| Compound | Symmetry | System | Functional | Remark | Result |
|---|---|---|---|---|---|
| MoAlB MAB phase | - | W incorporated on the Mo sublattice, x_W = 25% | DFT-PBE | - | electronic density of states near the Fermi level (within about 0.4 eV) 0.221 states/eV per atom |
| SrLaI4 | C2/c, #15 | - | DFT-PBE | doubtful | electronic density of states near the Fermi level (within about 0.4 eV) 0.321 states/eV per atom |
| Ta2Nb13C6N9 | Cm, #8 | dopants far apart | DFT-PBE | - | electronic density of states near the Fermi level (within about 0.4 eV) 0.451 states/eV per atom; pair interaction energy (negative = attractive) 0.014 eV |
| Si3CGe2 | P3m1, #156 | Bi incorporated on the Ge sublattice (site 1 of 2), 1 in every 8 substituted | DFT-PBEsol | - | electronic density of states near the Fermi level (within about 0.4 eV) 0.185 states/eV per atom |
| Nb6AlIn | Pm-3, #200 | - | PBE+SOC | - | electronic density of states near the Fermi level (within about 0.4 eV) 1.287 states/eV per atom |
| Ti4Si3Ge | Fmmm, #69 | - | r2SCAN+SOC | - | electronic density of states near the Fermi level (within about 0.4 eV) 0.560 states/eV per atom |
| Pd4Ni2Sn2Ge | Pm, #6 | - | DFT-PBEsol | - | electronic density of states near the Fermi level (within about 0.4 eV) 0.367 states/eV per atom |
| CuMg | Pm-3m, #221 | Al incorporated on the Mg sublattice, 1 in every 16 substituted | DFT-r2SCAN | - | electronic density of states near the Fermi level (within about 0.4 eV) 0.276 states/eV per atom |
| RuPd2NiSi8 | Cm, #8 | - | WC | - | electronic density of states near the Fermi level (within about 0.4 eV) 0.243 states/eV per atom |
| HfNbC2 | P4/mmm, #123 | - | TPSS | - | electronic density of states near the Fermi level (within about 0.4 eV) 0.278 states/eV per atom |
| Cu3Au-type Mg3In | - | neutral In vacancy, 32-atom simulation cell | DFT-PBEsol | - | electronic density of states near the Fermi level (within about 0.4 eV) 0.421 states/eV per atom |
| NbMoCN | P3m1, #156 | O incorporated on the C sublattice, x_O = 11.1% | DFT-PBE | - | electronic density of states near the Fermi level (within about 0.4 eV) 0.366 states/eV per atom |